First-principles data

Formula & Symmetry & Case & Theory & Remark & Specific surface energy [J/m²] \\
\hline
rock-salt ZrN & - & (001) face, 13.8 Å film & PBEsol & doubtful: it includes the strain energy of another functional's geometry & 1.61 \\
SnF2 & P41212 & (001) surface, 6.3 Å film & PBEsol & doubtful: it includes the strain energy of another functional's geometry & 0.34 \\
InGa2Sb3 & I-4m2 & (100) surface, 6.6 Å film & PBEsol+D3(BJ) & doubtful: it includes the strain energy of another functional's geometry & 0.77 \\
ZnSiP$_{2}$ & P3m1, No. 156 & (11-20) face, 5.6 Å film & PBE+D3(BJ) & doubtful: it includes the strain energy of another functional's geometry & 0.86 \\
TaW & Cmmm, No. 65 & (010) face, 6.9 Å film & r2SCAN & - & 3.04 \\
In$_{3}$NP$_{2}$ & P3m1, No. 156 & (11-20) face, 5.9 Å film & PBEsol & - & 0.66 \\
MgCdZn$_{2}$O$_{4}$ & Amm2, No. 38 & (010) face, 7.9 Å film & PBEsol & - & 2.44 \\
PtNiGeSi & P2$_{1}$/m, No. 11 & (010) face, 5.3 Å film & PBEsol & doubtful: the cell's symmetry or starting geometry may have kept it from a lower structure & 1.67 \\
tetragonal WO$_{3}$ & P4/ncc, No. 130 & (100) face, 5.3 Å film & LDA & doubtful: it includes the strain energy of another functional's geometry & 1.14 \\
LuHf$_{2}$Zr & P-6m2, No. 187 & (11-20) face, 4.8 Å film & PBE & doubtful: it includes the strain energy of another functional's geometry & 1.55 \\
FeAs$_{2}$ & Pnnm, No. 58 & (100) face, 13.1 Å film & MACE-MPA-0 (machine-learned potential) & - & 1.81 \\
In$_{3}$P$_{2}$Sb & I-4m2, No. 119 & (100) face, 6.6 Å film & PBEsol & doubtful: it includes the strain energy of another functional's geometry & 0.58 \\
MoCrO$_{4}$ & Cmmm, No. 65 & (100) face, 9.7 Å film & PBE & not the ground state & 1.14 \\
TiN & - & (110) face, 5.9 Å film & r2SCAN & doubtful: it includes the strain energy of another functional's geometry & 3.04 \\
TiSiO$_{4}$ & Cmmm, No. 65 & (010) face, 6.4 Å film & PBE & - & 0.67 \\
rock-salt HfN & - & (110) face, 4.8 Å film & SevenNet-0 (machine-learned potential) & - & 2.33 \\
krutaite (CuSe$_{2}$) & - & (001) face, 9.1 Å film & PBEsol & - & 0.30 \\
Ni$_{3}$Al$_{4}$ & C2/m, No. 12 & (001) face, 13.6 Å film & PBE & doubtful: it includes the strain energy of another functional's geometry & 1.41 \\
CoPdSi$_{2}$ & P2$_{1}$, No. 4 & (100) face, 13.8 Å film & PBEsol & - & 1.12 \\
Cs2GeCS & P-6m2 & (11-20) surface, 5.4 Å film & MACE-MPA-0 (machine-learned potential) & doubtful: the cells may differ in a second way, such as a distortion that only some of them made, so their differences needn't come from the stated change & -0.52 \\
scheelite-type PbMoO$_{4}$ & - & (001) face, 6.2 Å film & r2SCAN+rVV10 & - & 0.43 \\
PdCoO$_{2}$ delafossite & - & (11-20) face, 8.4 Å film & PBEsol & - & 1.76 \\
AgAl$_{3}$ & C2/m, No. 12 & (010) face, 4.4 Å film & SevenNet-0 (machine-learned potential) & - & 0.78 \\
MoFe$_{2}$B$_{4}$ & Immm, No. 71 & (001) face, 18.8 Å film & WC & doubtful: it includes the strain energy of another functional's geometry & 2.77 \\
ordered Ta$_{0.5}$Nb$_{0.5}$B & Amm2, No. 38 & (010) face, 4.9 Å film & PBEsol & - & 4.28 \\
Pb$_{2}$ZrTiO$_{6}$ & Amm2, No. 38 & (010) face, 4.0 Å film & LDA & doubtful: it includes the strain energy of another functional's geometry & 1.18 \\
LiFe$_{2}$ZnAs$_{2}$ & Pmma, No. 51 & (110) face, 3.8 Å film & rVV10 & doubtful: it includes the strain energy of another functional's geometry & 1.17 \\
B2 CoFe & Pm-3m & (110) surface, 7.9 Å film & SevenNet-0 (machine-learned potential) & - & 1.96 \\
AuCuAl4 & I422 & (100) surface, 9.2 Å film & PBE+D3 & doubtful: it includes the strain energy of another functional's geometry & 1.51 \\
Ni$_{2}$Ge & P6$_{3}$/mmc, No. 194 & (11-20) face, 4.0 Å film & PBE & doubtful: it includes the strain energy of another functional's geometry & 1.22 \\
Hf$_{2}$CrN$_{3}$ & P-3m1, No. 164 & (10-10) face, 5.5 Å film & MACE-MPA-0 (machine-learned potential) & - & 2.31 \\
InSb & - & (110) face, 9.2 Å film & SevenNet-l3i5 (machine-learned potential) & - & 0.27 \\